First-principles data

HSE06 at r²SCAN's lattice run on wurtzite AlN (P63mc), Si on Al's site next to a vacancy of N, charge 0, C3v symmetry, atom: the defect's Si, with 3 N as neighbours finished: single-atom (Einstein) wavenumber (stiffest axis, with all other atoms held) = 446 cm-1
DFT (r2SCAN) run on 4H-SiC (P63mc), F on C's site next to Si on C's site, 4H polytype, charge 0, C1 symmetry, atom: the defect's F, with 1 Si as neighbours finished: single-atom (Einstein) wavenumber (stiffest axis, with all other atoms held) = 606 cm-1, single-atom (Einstein) wavenumber (middle axis, with all other atoms held) = 262 cm-1, single-atom (Einstein) wavenumber (softest axis, with all other atoms held) = 205 cm-1
HSE06 at r²SCAN's lattice run on HfZrO4 (Pc), Ta dopant on a Hf site complexed with a Si dopant on a Hf site, polar orthorhombic phase, Hf and Zr in alternate (001) planes, charge -1, C1 symmetry, atom: the defect's Si, with 3 O as neighbours finished: single-atom (Einstein) wavenumber (stiffest axis, with all other atoms held) = 442 cm-1